Formula & Case & Theory & avg. bond length (stretching bonds) [Å] \\
\hline
α-cristobalite SiO2(101) with 4.9 single silanols per nm² & band of the O-H stretch of OH bonded to Hf (the 3rd highest in wavenumber of 3 such; one mode per cell) at the reacting site before the step Hf-O-H* + GaMe3 → Hf-O-GaMe2* + CH4 (earlier: HfCl4 binds at O-H and loses Cl as HCl, then H2O replaces the grafted group's Cl with OH, releasing HCl (three times)), 1.6 nm² cell & rev-vdW-DF2 & 0.973 \\